DFT results

Zn₂RuSi (P6₃/mmc, #194), (101̄0) surface plane, 3.4 Å thick film; BEEF-vdW; WF: 4.07 eV
CaAu2In (P63/mmc), (10-10) surface, 8.1 Å film; HSE06 hybrid DFT; WF: 3.72 eV
Ir$_3$LaMg$_3$Y$_2$ (Amm2), (010) surface plane, 12.5 Å film; GGA-PBEsol; WF: 3.09 eV
Mo$_6$Nb$_2$W$_3$ (C2/m), (110) surface plane, 8.8 Å film; rMS-RPBEl; WF: 4.15 eV
BaIn$_2$PdPt (P4/nmm), (100) surface plane, 7.1 Å film; GGA-PBEsol (remark: doubtful: the cells may differ in a second way, such as a distortion that only some of them made, so their differences needn't come from the stated change); WF: 3.61 eV
In$_3$Se$_4$ (R$\bar{3}$m), nanosheet, 2 layers; rVV10 (remark: doubtful); WF: 5.29 eV
GeP, neutral P-on-Ge antisite in a sheet, 48-atom cell; rev-vdW-DF2 (remark: doubtful); WF: 4.57 eV
BaFeSi$_3$ (I4mm), (100) surface plane, 6.4 Å film; PBEsol+SOC; WF: 3.34 eV
Al$_3$Hf$_3$Ir$_2$Rh (P$\bar{6}$2m), (10$\bar{1}$0) surface plane, 6.2 Å film; MS-PBEl; WF: 3.68 eV
Ta3Ga2N (P4132), (001) surface, 7.0 Å film; HSE03; WF: 3.92 eV
AlCoIr$_2$ (P3m1), (11$\bar{2}$0) surface plane, 8.1 Å film; mBEEF (remark: doubtful); WF: 4.71 eV
C$_4$HfMoNb$_2$ (C2/m), (010) surface plane, 7.9 Å film; DFT-LDA; WF: 4.10 eV
AsNi$_2$Sn (Pmmn), (001) surface plane, 6.5 Å film; mBEEF (remark: doubtful); WF: 4.09 eV
AgCu$_2$Ni (I4/mmm), (100) surface plane, 5.6 Å film; GGA-PBEsol; WF: 4.75 eV
Pd$_3$Pt$_2$Zn$_2$, slab cut parallel to the (100) plane, about 13 Å thick (on the ordered crystal's own axes), with Au for the outermost Pd; GGA-PBEsol; WF: 5.05 eV
ZrAu2 (I4/mmm), (110) surface, 5.0 Å film; DFT-LDA (remark: doubtful); WF: 4.44 eV
MnRbSe$_2$ (I$\bar{4}$m2), (100) surface plane, 5.9 Å film; PBEsol+SOC; WF: 3.64 eV
CIn$_2$NV$_4$ (P$\bar{3}$m1), (10$\bar{1}$0) surface plane, 5.2 Å film; GGA-PBEsol; WF: 3.80 eV
Au$_2$BiSn (Pmmn), (100) surface plane, 6.6 Å film; r2SCAN+SOC; WF: 4.47 eV
Pd3CuZn (Cmcm), (010) surface, 8.3 Å film; GAM; WF: 4.71 eV
Ta4Nb5 (P-3m1), (10-10) surface, 4.0 Å film; r2SCAN+SOC; WF: 3.94 eV
Sr2Au2Bi, (110) film, about 14 Å thick (on the ordered crystal's own axes); r2SCAN meta-GGA (remark: doubtful); WF: 2.53 eV
Hf$_2$NiTa (P4/mmm), (110) surface plane, 13.2 Å film; r2SCAN meta-GGA; WF: 4.16 eV
CuNb$_2$, slab cut parallel to the (001) plane, about 9 Å thick, with V for the outermost Nb; v2-sregTM; WF: 3.58 eV